Crystal & Case & Functional & Remark & Nuclear quadrupole coupling constant C_Q of ⁷¹Ga [MHz] & Asymmetry parameter η of the electric field gradient tensor \\
\hline
low-density amorphous InGaZnO$_{4}$ (5.53 g/cm³) & Ga atom (bonded to 4 O at 1.81 to 1.86 Å), defect-free quenched configuration #7 & DFT-r2SCAN & such values missed their lab check; a learned potential made the glass & 12.2 & 0.82 \\